Q: What does ωB97M-V/SMD//B3LYP-D4 with no outer waters give for the neutral complex [MoOCl2(H2O)3] in water (distorted octahedral, singlet)?
A: The IAO partial charge of Mo is 1.27 e, the mean partial charge per chlorine ligand in the intrinsic atomic orbital basis is -0.62 e, the IAO atomic charge of the oxido ligand is -0.55 e, the mean net charge per inner-sphere water molecule in the intrinsic atomic orbital basis is 0.17 e and the intrinsic atomic orbital (IAO) charge of the most positive hydrogen is 0.440 e.